1. C₁₅H₁₆N₂O₂ (P-1, #2): r2SCAN+rVV10 shifted to the HSE06 gap onset of direct absorption at 1 per μm 3.97 eV, theoretical onset above band gap 0.00 eV, onset of direct absorption at 10 per μm 3.98 eV, direct absorption at 589 nm 0.00 per μm, efficiency of an ideal solar cell 0.5 μm thick by direct absorption 0.0 %
2. CuB₂O₄ (copper metaborate) (I-42d, #122): r2SCAN shifted to the HSE06 gap onset of direct absorption at 1 per μm 3.87 eV, theoretical onset above band gap 0.12 eV, onset of direct absorption at 10 per μm 4.12 eV, direct absorption at 589 nm 0.00 per μm, efficiency of an ideal solar cell 0.5 μm thick by direct absorption 0.2 %
3. Sc₂O₂Se (Fddd, #70): r2SCAN shifted to the HSE06 gap onset of direct absorption at 1 per μm 3.55 eV, theoretical onset above band gap 0.59 eV, onset of direct absorption at 10 per μm 3.86 eV, direct absorption at 589 nm 0.00 per μm, efficiency of an ideal solar cell 0.5 μm thick by direct absorption 1.2 %
4. Cs₂Li₂CdF₆ (C2/m, #12): r2SCAN shifted to the HSE06 gap onset of direct absorption at 1 per μm 7.85 eV, theoretical onset above band gap 0.59 eV, onset of direct absorption at 10 per μm 8.35 eV, direct absorption at 589 nm 0.00 per μm, efficiency of an ideal solar cell 0.5 μm thick by direct absorption 0.0 %
5. BaV2O6 (P-31m): r2SCAN shifted to the HSE06 gap onset of direct absorption at 1 per μm 3.12 eV, theoretical onset above band gap 0.27 eV, onset of direct absorption at 10 per μm 3.78 eV, direct absorption at 589 nm 0.00 per μm, efficiency of an ideal solar cell 0.5 μm thick by direct absorption 2.9 %
6. SrSnSi₃O₉ (P-6c2, #188): r2SCAN shifted to the HSE06 gap onset of direct absorption at 1 per μm 6.88 eV, theoretical onset above band gap 1.15 eV, onset of direct absorption at 10 per μm 7.33 eV, direct absorption at 589 nm 0.00 per μm, efficiency of an ideal solar cell 0.5 μm thick by direct absorption 0.0 %
7. Tl₃NpF₇ (Cm, #8): r2SCAN shifted to the HSE06 gap onset of direct absorption at 1 per μm 4.09 eV, theoretical onset above band gap 0.01 eV, onset of direct absorption at 10 per μm 6.70 eV, direct absorption at 589 nm 0.00 per μm, efficiency of an ideal solar cell 0.5 μm thick by direct absorption 0.0 %
8. SrScO(BO₃) (Pnma, #62): r2SCAN shifted to the HSE06 gap onset of direct absorption at 1 per μm 6.27 eV, theoretical onset above band gap 0.33 eV, onset of direct absorption at 10 per μm 6.53 eV, direct absorption at 589 nm 0.00 per μm, efficiency of an ideal solar cell 0.5 μm thick by direct absorption 0.0 %